[PBEsol at r²SCAN's lattice] 4H-SiC (P6₃mc, no. 186), complex of a substitutional P impurity at the C site and a substitutional Cl impurity at the C site, 4H polytype, charge 0, Cs symmetry: ⟨d(P–Si)⟩ over 4 Si neighbors of the defect P = 2.126 Å